a mean-field microkinetic model on rev-vdW-DF2 (worse than guessing on published processes) run on thermal-mode ALD W on W(110) (precursor: WOCl4, co-reactant: CH3CH(CH3)OH), doses: 10 Pa for 2 s then 100 Pa for 10 s, with 5 s purges (remark: this model missed its lab check; no growth of W, with solid WCl2 favoured; that may be false, as this functional puts deposition too far uphill) finished: net W growth per cycle (100 °C) = 0.00 atoms/nm²